First-principles data

Formula	Symmetry	System	Functional	Static permittivity
Al2ZrO5	Cmcm	biaxial ε∥ = +0.5%, (001) plane	DFT-PBEsol	28